In5Ga3NAs7 (space group R3, No. 146) by r2SCAN -> excess enthalpy over a mechanical mixture of R3 Ga8NAs7 and R3 In8NAs7 53.35 meV atom⁻¹
In6Ga2NAs7 (space group P1, No. 1) by HSE06 (remark: doubtful: it includes the strain energy of another functional's geometry) -> excess enthalpy over a mechanical mixture of R3 Ga8NAs7 and R3 In8NAs7 24.80 meV atom⁻¹